At the DFT (r2SCAN) level, NaCa<sub>3</sub>Mn<sub>4</sub>Te<sub>8</sub> (sodium calcium manganese telluride) [R-3m] shows a heat of formation of -1.1 eV per atom.
According to r2SCAN+rVV10, Sb2N2S3F12 [C2] has a heat of formation of -1.7 eV per atom.
According to DFT (r2SCAN), CaMgRh<sub>2</sub>O<sub>5</sub> (calcium magnesium rhodium oxide) [C2/m] has a heat of formation of -1.9 eV per atom.
At the DFT (r2SCAN) level, intermetallic SrLaMo [P4/nmm] shows a heat of formation of 0.1 eV per atom.
According to hybrid DFT (HSE06), NaInSnO4 [Pmc21] has a heat of formation of -1.7 eV per atom.
At the DFT (r2SCAN) level, intermetallic La<sub>3</sub>Pt<sub>2</sub>CuAu<sub>3</sub> [P-62m] shows a heat of formation of -0.9 eV per atom.
According to r2SCAN+rVV10, PmP<sub>2</sub>O<sub>6</sub>Br [P2<sub>1</sub>/c] has a heat of formation of -2.6 eV per atom.
At the r2SCAN+U level, CoFe<sub>3</sub>Sc<sub>3</sub>SnO<sub>12</sub> [P6<sub>3</sub>mc] shows a heat of formation of -2.5 eV per atom.
According to DFT (r2SCAN), AgCo<sub>3</sub>Ru<sub>4</sub>O<sub>12</sub> (silver cobalt ruthenium oxide) [Im-3] has a heat of formation of -1.1 eV per atom.
At the DFT (r2SCAN) level, intermetallic V<sub>3</sub>Fe<sub>3</sub>Sn<sub>4</sub> [P-3m1] shows a heat of formation of 0.0 eV per atom.
According to DFT (r2SCAN), TiTa<sub>3</sub>C (titanium tantalum carbide) [P2<sub>1</sub>/m] has a heat of formation of -0.4 eV per atom.
At the DFT (r2SCAN) level, RuAl2Si [R3m] shows a heat of formation of -0.4 eV per atom.
According to DFT (r2SCAN), Sr<sub>2</sub>AlS<sub>3</sub> (strontium aluminum sulfide) [Pmc2<sub>1</sub>] has a heat of formation of -1.8 eV per atom.
At the DFT (r2SCAN) level, intermetallic CoInSn<sub>2</sub> [Cmcm] shows a heat of formation of 0.0 eV per atom.
According to DFT (r2SCAN), intermetallic TiNbNi<sub>2</sub> [R3m] has a heat of formation of -0.3 eV per atom.
According to DFT (r2SCAN), ScGa2N3 [R3m] has a heat of formation of -1.0 eV per atom.
According to DFT (r2SCAN), LuMoO3 [Immm] has a heat of formation of -2.8 eV per atom.
At the r2SCAN+rVV10 level, BiSc<sub>2</sub>O<sub>5</sub> (bismuth scandium oxide) [Pc] shows a heat of formation of -2.8 eV per atom.
At the DFT (r2SCAN) level, intermetallic Ca<sub>3</sub>Ti<sub>3</sub>Cu<sub>4</sub> [Cmmm] shows a heat of formation of -0.1 eV per atom.
According to r2SCAN+U, Cu3O4 [P21] has a heat of formation of -0.5 eV per atom.
According to DFT (r2SCAN), SrInO<sub>2</sub>(NO<sub>2</sub>) [P1] has a heat of formation of -1.6 eV per atom.
According to r2SCAN+rVV10, Ag<sub>2</sub>CuO(SeO<sub>3</sub>) [P-1] has a heat of formation of -0.5 eV per atom.
At the DFT (r2SCAN) level, Al<sub>2</sub>O<sub>3</sub> (aluminum oxide) [C2/c] shows a heat of formation of -3.0 eV per atom. In experiments on Al2O3 (α, R-3c), the formation enthalpy is -1675.7 kJ/mol.
According to DFT (r2SCAN), CaCeBiAuO<sub>6</sub> [Pm] has a heat of formation of -2.1 eV per atom.